r²SCAN predicts that Y3AgIn2 (space group P4/mmm) has a ρλ product along the least favorable axis of 21.6 ×10⁻¹⁶ Ω m².
r²SCAN gives IrNiSrP2 (space group I-4m2) a ρλ product along the least favorable axis of 23.1 ×10⁻¹⁶ Ω m².
r²SCAN predicts that GaCr2C (space group R3m) has a ρλ product along the least favorable axis of 48.2 ×10⁻¹⁶ Ω m².
r2SCAN+rVV10 predicts that InGe6Te8 (space group R-3) has a ρλ product along the least favorable axis of 65.8 ×10⁻¹⁶ Ω m².
r²SCAN gives GaIn2Mg8 (space group Immm) a ρλ product along the least favorable axis of 17.6 ×10⁻¹⁶ Ω m².
r²SCAN gives hexagonal Mn5Si3 (space group P63/mcm) a ρλ product along the least favorable axis of 23.6 ×10⁻¹⁶ Ω m² and a spin polarization of the current of 56 %.
r²SCAN predicts that NiFeY2 (space group Amm2) has a ρλ product along the least favorable axis of 94.2 ×10⁻¹⁶ Ω m².
r²SCAN predicts that AlAuAg2Y4 (space group R-3m) has a ρλ product along the least favorable axis of 18.6 ×10⁻¹⁶ Ω m².
r²SCAN predicts that Mg3Ag5F12 (space group P-62m) has a ρλ product along the least favorable axis of 223 ×10⁻¹⁶ Ω m² and a spin polarization of the current of -93 %.
r²SCAN predicts that PtV2Si2 (space group P4/mbm) has a ρλ product along the least favorable axis of 203 ×10⁻¹⁶ Ω m².
r²SCAN predicts that Ni4CaSi4 (space group I4/m) has a ρλ product along the least favorable axis of 40.8 ×10⁻¹⁶ Ω m².
r²SCAN predicts that Ag4Mg8Ca (space group I4/mmm) has a ρλ product along the least favorable axis of 15.1 ×10⁻¹⁶ Ω m².
r²SCAN predicts that IrV8Ta3 (space group R3m) has a ρλ product along the least favorable axis of 16.9 ×10⁻¹⁶ Ω m².
r2SCAN+rVV10 predicts that GaNi5Te2 (space group I4/mmm) has a ρλ product along the least favorable axis of 108 ×10⁻¹⁶ Ω m².
r²SCAN predicts that CoMnB3 (space group Cmcm) has a ρλ product along the least favorable axis of 25.9 ×10⁻¹⁶ Ω m².
r²SCAN predicts that Nb2SnAuS4 (space group P-3m1) has a ρλ product along the least favorable axis of 94.3 ×10⁻¹⁶ Ω m².
r²SCAN predicts that Sn2Ga4In3 (space group P-1) has a ρλ product along the least favorable axis of 18.8 ×10⁻¹⁶ Ω m².
r²SCAN predicts that CuMg3Y4 (space group P4/mmm) has a ρλ product along the least favorable axis of 21.8 ×10⁻¹⁶ Ω m².
r²SCAN predicts that NiMn2Zr3 (space group P4/mmm) has a ρλ product along the least favorable axis of 76.6 ×10⁻¹⁶ Ω m².
r²SCAN gives Ti6WRh5 (space group Cmmm) a ρλ product along the least favorable axis of 12.9 ×10⁻¹⁶ Ω m².
r2SCAN+rVV10 predicts that Zr3Te4 (space group C2/m) has a ρλ product along the least favorable axis of 80.5 ×10⁻¹⁶ Ω m².
r²SCAN predicts that Pt2Co (space group I4/mmm) has a ρλ product along the least favorable axis of 14.0 ×10⁻¹⁶ Ω m² and a spin polarization of the current of 35 %.
r²SCAN gives Ca2Ag3Zn (space group Cm) a ρλ product along the least favorable axis of 18.2 ×10⁻¹⁶ Ω m².
r²SCAN gives InNbTi (space group P63/mmc) a ρλ product along the least favorable axis of 28.2 ×10⁻¹⁶ Ω m².
r²SCAN gives Pd3Mg5 (space group P-62m) a ρλ product along the least favorable axis of 11.9 ×10⁻¹⁶ Ω m².
r²SCAN predicts that Ca2PdGe (space group P21/m) has a ρλ product along the least favorable axis of 165 ×10⁻¹⁶ Ω m².
r²SCAN gives Al4AuPdCa2 (space group Amm2) a ρλ product along the least favorable axis of 18.7 ×10⁻¹⁶ Ω m².
r²SCAN predicts that CoTbSi3 (space group I4mm) has a ρλ product along the least favorable axis of 19.8 ×10⁻¹⁶ Ω m².
r2SCAN+rVV10 gives RuSb2Te (space group Immm) a ρλ product along the least favorable axis of 353 ×10⁻¹⁶ Ω m².
r²SCAN predicts that Co12Yb2P7 (space group P-6) has a ρλ product along the least favorable axis of 73.0 ×10⁻¹⁶ Ω m² and a spin polarization of the current of 38 %.
r²SCAN predicts that PdYGe (space group Imm2) has a ρλ product along the least favorable axis of 50.8 ×10⁻¹⁶ Ω m².
r²SCAN gives InZn2Zr2 (space group P4/mbm) a ρλ product along the least favorable axis of 33.3 ×10⁻¹⁶ Ω m².